crystal, symmetry, method, calculated excess of the least direct gap over the band gap by DD-RSH-CAM [eV]
monoclinic Hg3Ga4Se9, "C2, no. 5", DD-RSH-CAM with spin-orbit coupling, 0.00
hexagonal hafnium disulphide, "P63mc, no. 186", DD-RSH-CAM with spin-orbit coupling, 0.88
orthorhombic BiCdS2Cl, "Pnma, no. 62", DD-RSH-CAM with spin-orbit coupling, 0.00
tetragonal ordered Mg0.5Zn0.5Te, "I-42d, no. 122", DD-RSH-CAM with spin-orbit coupling, 0.00
orthorhombic BaAl4S7, "Cmm2, no. 35", DD-RSH-CAM with spin-orbit coupling, 0.15
rhombohedral CaCd(CO3)2, "R32, no. 155", DD-RSH-CAM with spin-orbit coupling, 0.84
defect chalcopyrite mercury thiogallate, "I-4, no. 82", DD-RSH-CAM with spin-orbit coupling, 0.00
monoclinic Sr2BN2(N3), "P2/m, no. 10", DD-RSH-CAM with spin-orbit coupling, 0.00